DFT results

Q: What does DFT-PBEsol give for monoclinic WMoN (No. 10)?
A: The room-temperature resistivity is 34.1 micro-ohm cm.

Task: estimate the DFT-r2SCAN result for Al8NP7 (P-4m2).
Answer: lowest zone-center optical phonon frequency (negative if imaginary) 133.1 cm-1, average lattice thermal conductivity at 300 K 52.87 W m-1 K-1, κ_lat ⊥ c at 300 K 53.16 W m-1 K-1, c-axis κ_lat at 300 K 52.27 W m-1 K-1 and κ_l,avg (300 K, no isotope scattering) 52.87 W m-1 K-1

Task: estimate the DFT-PBEsol result for triclinic MgZn5S2Se2Te2 (No. 1) (remark: doubtful).
Answer: relative permittivity ε_r (electronic contribution, averaged over directions) 7.154 and static refractive index n(0) averaged over directions 2.675

Q: What does DFT-HSE06 give for monoclinic CuCdAlTe3 (No. 8)?
A: The mean atomic volume is 30.0 Å³ per atom.